Simulation summary

PET-OMat-S (machine-learned potential) predicts that the (11-20) surface of Y3Sb2Te [P-3m1] (8.6 Å film) has a surface energy σ of 0.90 J/m2.
DFT (LDA) predicts that Ir substituting for Au in A15 Ta3Au [Pm-3n] (1 in 8) (remark: doubtful: it includes the strain energy of another functional's geometry) has a ΔE_sub of -1.60 eV.
DFT-PBEsol gives a neutral Sc-on-Pt antisite in Sc3PtC [Imma] (30-atom cell) a DOS near EF (about ±0.4 eV) of 0.860 states/eV per atom.
SG4 gives Ag3 Pt1 Sr12 [R-3] (remark: doubtful: it includes the strain energy of another functional's geometry) a ΔH_mix relative to Sr3Pt (R-3c) and Sr3Ag (R-3c) of -5.256 meV per atom.
DFT-r2SCAN predicts that the (110) surface of Ag7Al3 [Pmm2] (4.7 Å film) has a surface energy σ of 0.80 J/m2.
DFT (LDA) predicts that Al1 Ir1 Mn1 Nb1 [F-43m] (remark: doubtful: the average over energy may be far from the value at the Fermi level itself, and can even change the other way) has a DOS near EF (about ±0.4 eV) of 0.331 states/eV per atom.
DFT-HSE06 gives the (010) surface of Bi1 Cs1 Rb1 Tl1 [Imm2] (t_film = 9.4 Å) a CBM depth below vacuum of 2.14 eV.
DFT-r2SCAN gives Mg2La2N2SO [Pm] (remark: doubtful) a harmonic average of the effective mass of holes over crystal directions of 1.540 m0.
HISS gives vanadium incorporated on the bismuth sublattice in paraguanajuatite (bismuth(III) selenide) (1-in-14 replacement) (remark: doubtful) a theoretical largest Eg near the Fermi energy of 1.165 eV and a theoretical occupied-unoccupied gap of 1.165 eV. Experimentally, undoped Bi2Se3 (R-3m) has a band gap of 0.3 eV (298 K).
DFT-r2SCAN gives V_Pd[0] (next to 11 Au and 1 Pd) in Au8 Pd3 [C2/m] (simulation box of 33 atoms) a DOS near EF (about ±0.4 eV) of 0.300 states/eV per atom.
DFT-r2SCAN predicts that Au4 Er1 [I4/m] has a DOS near EF (about ±0.2 eV) of 1.014 states/eV per atom, a spin polarization near the Fermi level of -72.36 % and a maximum local spin moment of 2.830 Bohr magnetons.
PET-OMat-S (machine-learned potential) gives Co5PdHfGe4 [Amm2] a S-wave velocity of the polycrystalline material of 2.635 km/s and a θD from the mean sound velocity of 368.6 K.